DFT results

| formula | space group | method | lowest optical phonon at the zone centre (negative if imaginary) [cm⁻¹] |
|---|---|---|---|
| cubic scandium dodecaboride | - | PET-OMat-S (machine-learned potential) | -45.38 |
| ordered Hg0.25Zn0.75Se | P-4m2, #115 | PET-OMat-S (machine-learned potential) | 29.03 |